DFT results

Compound, Space group, System, Theory, Formation energy [eV/atom], experiment
Sc5Sb4S, I4/mmm, -, r2SCAN, -1.3, -
Sn2MgCa3O8, C2/c, -, r2SCAN, -2.5, -
BeMgSi2N4, I-4, -, r2SCAN, -1.3, -
TiS5, Cmcm, -, rev-vdW-DF2, -0.7, -
Gd2O2(SeO4), I-42m, -, r2SCAN, -2.4, -
Nb8AuLi3O22, P1, -, r2SCANh, -2.7, -
ordered InAs0.5P0.5, P-4m2, -, r2SCAN+rVV10, -0.4, -
Bi2Tl3Cs, C2/m, -, r2SCAN+rVV10, -0.2, -
RuMg3Tm2, P4/mmm, -, r2SCAN, -0.3, -
Ruddlesden-Popper Sr2TiO4, I4/mmm, -, HSE06, -3.2, formation enthalpy = -2287.4 kJ/mol (298 K)
Ag3GeTe4, Pm-3m, -, r2SCAN+rVV10, 0.0, -
Cu2HgSiS4, Pmn21, -, r2SCAN, -0.5, -
GaCuBa, P-6m2, -, r2SCAN, -0.2, -
AlNi6La12, Im-3, -, r2SCAN, -0.3, -
ZrHf2N2, R-3m, -, r2SCAN, -1.6, -
GdMoB4, Pbam, -, r2SCAN, -0.6, -
InIrCa, Pnma, -, r2SCAN, -0.5, -
SrGa2Te4, Cccm, -, r2SCAN, -0.9, -
CuEu, Pnma, -, r2SCAN+rVV10, -0.1, -
ordered Sc0.25Al0.75N, Cm, -, r2SCAN, -1.6, -
Zr2ScSb, P42/mmc, -, PBEsol, -0.5, -
manganese (Mn), Im-3m, ISPIN = 1, r2SCAN, 0.6, "Mn (β, P4332): formation enthalpy = 0.021 eV/atom (298 K)"
rutile tungsten dioxide, -, -, r2SCAN, -2.0, "WO2 (P21/c): formation enthalpy = -589.5 kJ/mol, or -2.037 eV/atom (298.15 K)"
Y15MnGe16O56, Cm, -, r2SCAN, -2.8, -